First-principles data

AlGa2In2P5 (R3m, rhombohedral) by RPBE (remark: doubtful: it includes the strain energy of another functional's geometry) -> ΔEf -0.34 eV per atom
Sn3Pd5Au4 (P3m1, trigonal) by PBEsol -> ΔEf -0.27 eV per atom
ReW2O9 (Cmmm, orthorhombic), +1.5% [100] uniaxial strain by LDA -> volume 13.3 Å³/atom
tetragonal BaTiO3 (P4mm), +3% biaxial strain in the (100) plane by LDA -> me* 0.59 m₀ [measured: BaTiO3 (P4mm): electron mass 6.5 m_e (n-type)]
ZnGaScO4 (R3m, rhombohedral), -3% [11-20] uniaxial strain by PBE -> hole eff. mass (directional harmonic avg.) 2.115 m₀, energy difference ΔE with respect to the unstrained lattice 6.190 meV atom⁻¹, σ_uniaxial (tensile > 0) -5.573 GPa
Cu2Na2SeTe (P4mm, tetragonal) by PBEsol -> hole eff. mass (directional harmonic avg.) 0.175 m₀
CrCdF4 (I4/mcm, tetragonal) by PET-OMat-S (machine-learned potential) -> volume 13.4 Å³/atom
ZnCuSSe (P3m1, trigonal), (10-10) in-plane biaxial strain of +2% by SevenNet-l3i5 (machine-learned potential) -> energy difference ΔE with respect to the unstrained lattice 4.349 meV atom⁻¹, average in-plane normal stress (+ tensile, − compressive) 1.729 GPa
NbInC2 (P63mc, hexagonal) by HSE06 -> calculated smallest direct gap 1.570 eV
AuSbS2 (C2/m, monoclinic), P = 1 GPa by PBE -> electronic DOS g(EF) 0.225 states/eV per atom
Cr3TiO6 (R3, rhombohedral) by MACE-MPA-0 (machine-learned potential) -> volume 10.7 Å³/atom
HfZrCl8 (P2), -1.5% biaxial strain in the (001) plane by PBE+D3(BJ) -> d_max from Cl to its first coordination shell 2.675 Å, (001) out-of-plane strain 0.607 %
ordered In0.25Ga0.75N (Cm, monoclinic), (100) in-plane biaxial strain of +1.5% by PBE -> volume 13.2 Å³/atom
Ge2SbInTe5 (P3m1) by r2SCAN+rVV10 -> ΔEf -0.15 eV per atom
InBPSb (Pmm2, orthorhombic) by PBE+D3(BJ) (remark: doubtful: it includes the strain energy of another functional's geometry) -> ΔEf 0.19 eV per atom
Zr4Al2CN (P-3m1) by PBEsol -> lattice parameter a 3.263 Å, c-axis length 14.35 Å, theoretical density 5.581 g/cm3, ⟨dNN⟩ 2.444 Å, shortest Al nearest-neighbour distance 2.986 Å, d_max from Al to its first coordination shell 3.263 Å